diffusion of the Co vacancy along the Σ11 (113)[1-10] symmetric tilt grain boundary in fluorite CoSi2
functional: r2SCAN meta-GGA
remark: not checked against measurements
defect formation energy at the boundary minus that of the same defect in bulk CoSi2: -1.74 eV